Calculated properties

Compound & Method & Remark & Result \\
\hline
Al_B defect in a freestanding h-BN monolayer & rev-vdW-DF2 & depends on the cell's size; not checked against measurements & formation energy when neutral (from fcc Al and α-B) 2.54 eV \\
substitutional NH on the S site in a freestanding 2H-WS2 monolayer & rev-vdW-DF2 & not checked against measurements & formation energy when neutral (from N2 gas, H2 gas and α-S) -0.01 eV \\
free-standing 2H-MoS2 monolayer with Ti at the S site & rev-vdW-DF2 & not checked against measurements & formation energy when neutral (from hcp Ti and α-S) 2.66 eV \\
cross-layer Cl_SeV_Se complex in suspended monolayer 2H-WSe2 & r2SCAN+rVV10 & a lower bound, as the guest's own compounds aren't counted; not checked against measurements & formation energy when neutral (W-rich, with Cl from Cl2 gas) 1.65 eV; formation energy when neutral (Se-rich, with Cl from Cl2 gas) 3.27 eV \\
substitutional S on the Se site of freestanding single-layer Janus MoSSe (2H phase) & r2SCAN+rVV10 & not checked against measurements & formation energy when neutral (from α-S and solid Se) -0.42 eV \\
N substituting for an inner S atom in freestanding single-layer TiS3 & r2SCAN+rVV10 & not checked against measurements & formation energy when neutral (from N2 gas and α-S) 2.39 eV \\
W-for-Zr substitution in a freestanding 1T-phase ZrSe2 monolayer & rev-vdW-DF2 & not checked against measurements & formation energy when neutral (from bcc W and hcp Zr) 4.08 eV \\
Nb-for-Zr substitution in a freestanding 1T-phase ZrS2 monolayer & rev-vdW-DF2 & a lower bound, as the guest's own compounds aren't counted; not checked against measurements & formation energy when neutral (Zr-rich, with Nb from bcc Nb) 2.22 eV; formation energy when neutral (S-rich, with Nb from bcc Nb) -2.48 eV \\
single Na atom adsorbed on a suspended 2H-MoTe2 monolayer & DFT-HSE06 & not checked against measurements & formation energy when neutral (from bcc Na) 0.01 eV \\
B-for-Se substitution in a freestanding 1T-phase PtSe2 monolayer & r2SCAN+rVV10 & depends on the cell's size; a lower bound, as the guest's own compounds aren't counted; not checked against measurements & formation energy when neutral (Pt-rich, with B from α-B) 1.79 eV; formation energy when neutral (Se-rich, with B from α-B) 2.33 eV \\
vacancy of Se beside a vacancy of Se across the layer in free-standing monolayer GeSe (puckered) & rev-vdW-DF2 & the same atoms are lower as another defect; not checked against measurements & formation energy when neutral (from solid Se) 3.24 eV; formation energy when neutral (Ge-rich) 2.66 eV; formation energy when neutral (Se-rich) 3.24 eV \\
adsorbed S atom on suspended monolayer GeS with the puckered, black-phosphorus-like structure & DFT-HSE06 & not checked against measurements & formation energy when neutral (from α-S) 0.07 eV; formation energy when neutral (Ge-rich) 0.52 eV; formation energy when neutral (S-rich) 0.07 eV \\
bismuth atom replacing oxygen in a free-standing BiOCl monolayer & DFT-HSE06 & the same atoms are lower as another defect; not checked against measurements & formation energy when neutral (from solid Bi and O2 gas) 7.12 eV \\
Mo-for-Hf substitution in a freestanding 1T-phase HfS2 monolayer & r2SCAN+rVV10 & a lower bound, as the guest's own compounds aren't counted; not checked against measurements & formation energy when neutral (Hf-rich, with Mo from bcc Mo) 4.07 eV; formation energy when neutral (S-rich, with Mo from bcc Mo) -1.14 eV \\
substitutional Re on the Mo site with an adjacent H adatom in freestanding single-layer 2H-MoSe2 & rev-vdW-DF2 & the same atoms are lower as another defect; not checked against measurements & formation energy when neutral (from hcp Re, H2 gas and bcc Mo) 2.78 eV \\
Ti-for-S substitution in a freestanding 1T-phase SnS2 monolayer & r2SCAN+rVV10 & the same atoms are lower as another defect; not checked against measurements & formation energy when neutral (from hcp Ti and α-S) 1.95 eV \\